We ran optB88-vdW//rev-vdW-DF2 on the reaction C2H4* → 2 CH2* on Ru/Si-terminated CsCl-type RuSi(110) (remark: not checked against measurements) and found that its reaction energy with each species adsorbed separately is 1.24 eV.
We ran rev-vdW-DF2 on SiI2CH3 adsorbed on Si-terminated C49-TiSi2(021) (axes a < c < b) and found that its Bader charge on the adsorbate (net) is -0.09 e, its ΔΦ upon adsorption (1 adsorbate per 1.36 nm²) is -0.21 eV and its wavenumber of the stiffest harmonic adsorbate mode is 3033 1/cm.
We ran DFT-r2SCAN on gallium interstitial migration in 4H-silicon carbide (path: the lowest for long-range travel within one plane, charge +1) (remark: a rival form or path lies close; not checked against measurements) and found that its activation volume for migration (positive when the barrier increases with pressure) is 2.1 Å³, its strain derivative of the migration barrier for biaxial strain in the (001) plane (tensile positive) is -15 meV/%, its minimum strain derivative of the migration barrier over orientations, uniaxial stress along [100] (tensile strain positive) is -23 meV/% and its highest change in migration barrier per unit tensile strain over all orientations, uniaxial stress along [100] is 20 meV/%.
We ran r²SCAN+rVV10 on atomic F adsorbed on α-cristobalite SiO2(101) with 4.9 OCH3 per nm² (θ = 0.61 nm⁻²) (remark: distant slab atoms move, so it may depend on the cell's size; at best metastable, as a reacted form is lower in r2SCAN+rVV10) and found that its deformation energy of the surface is 3.20 eV, its interaction energy of the deformed adsorbate and surface is -4.64 eV, its nonlocal vdW term of the adsorption energy is -0.11 eV, its change in zero-point energy upon adsorption is 0.07 eV and its maximum adsorbate vibrational wavenumber (harmonic approximation) is 721 1/cm.
We ran RPBE on rescaled r²SCAN geometries on cleavage on the (100) plane of FeAl in Pm-3m (cut between atomic planes 1.42 Å apart, with Fe outermost on one side and Al on the other, reconstructed in a cell of 2.84 × 5.68 Å) (remark: not checked against measurements) and found that its relaxed cleavage energy (sum over both faces, most stable structure found in r2SCAN) is 4.33 J/m².
When one Xe atom in Si4O5N2 in non-crystalline form (at the bottleneck of one cell, ring of 6 Si, 3 N and 3 O atoms, centered 1.94 Å from the nearest atom of the unperturbed glass, shortest Xe–Si distance 2.79 Å) is calculated with transition-state theory on r²SCAN+rVV10 (remark: not checked against measurements; a learned potential made the glass; uncertain by an order of magnitude or more; a real film may be far more permeable), the base-10 logarithm of the gas permeability of that cell in mol/(m·s·Pa) at 25 °C in the dilute limit is -82.9, the base-10 logarithm of the gas permeability of that cell in mol/(m·s·Pa) at 200 °C in the dilute limit is -57.6, the base-10 logarithm of the gas permeability of that cell in mol/(m·s·Pa) at 400 °C in the dilute limit is -44.8 and the base-10 logarithm of the gas permeability of that cell in mol/(m·s·Pa) at 900 °C in the dilute limit is -31.8.
When the layered Ruddlesden-Popper perovskite Ca3Hf2O7 ((001) film at +2% biaxial strain, space group Cmc21) is calculated with HSE06 on r²SCAN+rVV10 geometries (remark: not checked against measurements), the computed electronic band gap is 6.02 eV.
We ran DFT-HSE06 on a Si atom (bonded to 4 O at 1.61 to 1.64 Å; 2.9 Å into the amorphous SiO2 from the Si/SiO2 interface at the channel's upper face) in a stack of Hf0.5Zr0.5O2/SiO2 on Si(001) (remark: one small model of the interface) and found that its IAO partial charge on Si in the ground state is 1.82 e.